Ga5Ta4O8 (No. 63), ISPIN = 1
functional: r2SCAN
density ρ: 7.86 g/cm^3
cohesive energy of the solid: 5.97 eV per atom
electronic density of states at the Fermi level N(EF): 0.131 per eV per atom

Ta4CuC (No. 8)
functional: r2SCAN
ΔHf: -0.30 eV per atom

Ca2FeNbO6 (P21/c)
functional: HSE06
theoretical lowest direct bandgap: 3.59 eV

Ga2Si2O7 (No. 162), ISPIN = 1
functional: r2SCAN
ΔHf: -2.54 eV per atom

Ni2ZrO5 (No. 58)
functional: r²SCAN+U
maximum magnetic moment on an individual atom: 1.61 Bohr magnetons
volume magnetization μ0M: 0.00 T
energy gain of the FM state over the most stable alternative spin configuration: -6 meV per magnetic atom

CuAlSnF7 (No. 129)
functional: r²SCAN+rVV10
density ρ: 3.63 g/cm^3
decomposition energy ΔEd (compound minus competing phases): 212 meV/atom
cohesive energy of the solid: 4.45 eV per atom

Sc3WO6 (No. 155)
functional: r²SCAN+U
ΔHf: -3.32 eV per atom

RbSc(CO3)2 (22-1) surface (No. 15)
functional: r2SCAN
specific surface energy: 0.44 J m⁻²